BiInS3 [Pnma], (001) surface plane, 6.5 Å film
functional: SG4
remark: doubtful: it includes the strain energy of another functional's geometry
surface formation energy: 0.10 J m-2

V2CuAl [P4/mmm], neutral Cu-on-V antisite, 32-atom cell, from the pure elements
functional: PET-OMAD-S (machine-learned potential)
E_form: 0.57 eV

MgHf4Zn [P4/mmm]
functional: PBEsol
formation energy: -0.07 eV per atom

SrNi2Ga2, (001) surface slab, about 9 Å thick (on the ordered crystal's own axes), with Rh for the outermost Ni
functional: r2SCAN
remark: doubtful
mean density of states in a window of roughly ±0.2 eV centred on EF: 0.597 states/eV per atom

Ba2Sr6Au [Fm-3m], (111) surface plane, 21.1 Å film
functional: r2SCAN
surface formation energy: 0.33 J m-2

In3Al3P5Sb [P3m1]
functional: r2SCAN-L
mean density of states in a window of roughly ±0.4 eV centred on EF: 0.070 states/eV per atom

LaYS3 [P21/m], (001) surface plane, 15.6 Å film
functional: HSE06
average nearest-neighbour interatomic distance: 2.700 angstrom
height difference between the highest and lowest nuclei in the film: 13.91 angstrom
shortest interatomic contact: 2.624 angstrom

UNCl [P4/nmm], (100) surface, 11.4 Å film
functional: PBEsol+SOC
remark: doubtful
mean density of states in a window of roughly ±0.2 eV centred on EF: 1.584 states/eV per atom

Ba2LaTaO6 [R-3], Te substituting for Ta, 1 in 4
functional: HSE06
remark: doubtful: a hybrid seldom loses a moment, so this one has probably kept a false state from its start
computed maximum bandgap in the neighbourhood of the Fermi energy: 3.030 eV
computed HOMO-LUMO gap: 0.000 eV
net spin magnetic moment per cell: 0.000 μB
largest local magnetic moment (spin contribution): 0.000 μB

ScBi4SbTe9 [Cm], point defect Pb_Bi (site 3 of 4), 1 in 12
functional: HSE06+D3(BJ)
substitutional energy: 0.19 eV

MgYScAl [F-43m], point defect V_Mg^0, 32-atom cell, from the pure elements
functional: MACE-MPA-0 (machine-learned potential)
E_form: 0.87 eV

Ti2RhNiSb2 [R3m], (11-20) surface, 8.4 Å film
functional: HSE06
remark: doubtful: it includes the strain energy of another functional's geometry
surface formation energy: 1.35 J m-2